At the PBEsol level, tetragonal WMn2Pt (P4/mmm, No. 123) (+1.6% uniaxial deformation along [110]) shows an average DOS within approximately ±0.2 eV of the Fermi level of 0.808 states/eV per atom, a Fermi velocity averaged over the Fermi surface of 3.658 10⁵ m/s, a spin polarisation near the Fermi level of -37.28 %, a maximum spin magnetic moment on a single atom of 1.188 Bohr magnetons, an energy difference ΔE with respect to the unstrained lattice of 3.972 meV atom⁻¹ and an applied uniaxial stress (σ > 0 for tension) of 5.976 GPa.
At the r2SCAN+SOC level, tetragonal Mo4CoP (I422, No. 97) (at the lattice parameters of Ta4CoP) shows an average DOS within approximately ±0.2 eV of the Fermi level of 1.052 states/eV per atom.
At the LDA level, rhombohedral ordered GaP0.5Sb0.5 (R3m, No. 160) shows an average DOS within approximately ±0.2 eV of the Fermi level of 0.044 states/eV per atom.
According to PBEsol, orthorhombic MoCu3 (Pmm2, No. 25) has an average DOS within approximately ±0.2 eV of the Fermi level of 0.623 states/eV per atom, a Fermi velocity averaged over the Fermi surface of 3.053 10⁵ m/s, a directionally averaged bare plasma frequency of 4.714 eV and a direction-averaged ρλ of 11.29 10⁻¹⁶ Ω m².
At the r²SCAN level, tetragonal ZrAsP (P4/nmm, No. 129) shows an average DOS within approximately ±0.2 eV of the Fermi level of 0.343 states/eV per atom, a directionally averaged bare plasma frequency of 4.993 eV, a free-carrier plasma energy in the ab plane of 5.941 eV, a ħω_p,c of 2.048 eV, a direction-averaged ρλ of 14.78 10⁻¹⁶ Ω m² and an in-plane ρλ product of 10.54 10⁻¹⁶ Ω m².
According to HSE06, cubic K2SnNbO6 (Fm-3m, No. 225) has an average DOS within approximately ±0.2 eV of the Fermi level of 0.428 states/eV per atom.
According to TM, hexagonal FePb (P6/mmm, No. 191) has an average DOS within approximately ±0.2 eV of the Fermi level of 0.569 states/eV per atom, a spin polarisation near the Fermi level of -11.48 % and a maximum spin magnetic moment on a single atom of 2.428 Bohr magnetons.
According to r²SCAN, HfMoS3Te (P3m1) has an average DOS within approximately ±0.2 eV of the Fermi level of 0.499 states/eV per atom.
At the PBEsol level, Cu3Au-type TiPt3 (under 8 GPa) shows an average DOS within approximately ±0.2 eV of the Fermi level of 0.419 states/eV per atom and a Fermi velocity averaged over the Fermi surface of 2.668 10⁵ m/s.
According to LDA, cubic Ta2NbRe (Fm-3m, No. 225) has an average DOS within approximately ±0.2 eV of the Fermi level of 0.695 states/eV per atom and a Fermi velocity averaged over the Fermi surface of 6.778 10⁵ m/s.
At the r2SCAN+SOC level, RuB (Immm) shows an average DOS within approximately ±0.2 eV of the Fermi level of 0.295 states/eV per atom and a Fermi velocity averaged over the Fermi surface of 6.455 10⁵ m/s.
According to HSE06, trigonal NbW3VC5 (P3m1, No. 156) has an average DOS within approximately ±0.2 eV of the Fermi level of 0.366 states/eV per atom.
At the LDA level, orthorhombic Ba3La (Pmm2, No. 25) (at the lattice parameters of Ba3Sr) shows an average DOS within approximately ±0.2 eV of the Fermi level of 1.839 states/eV per atom.
According to HSE06, trigonal ScPd2InGa2 (P-3m1, No. 164) has an average DOS within approximately ±0.2 eV of the Fermi level of 0.414 states/eV per atom.
According to SCAN, tetragonal TaRhIr2 (P4/mmm, No. 123) (at the lattice parameters of TaRhNi2) has an average DOS within approximately ±0.2 eV of the Fermi level of 0.304 states/eV per atom and a Fermi velocity averaged over the Fermi surface of 7.327 10⁵ m/s.
According to optPBE-vdW, orthorhombic AuInSn (Ima2, No. 46) has an average DOS within approximately ±0.2 eV of the Fermi level of 0.454 states/eV per atom.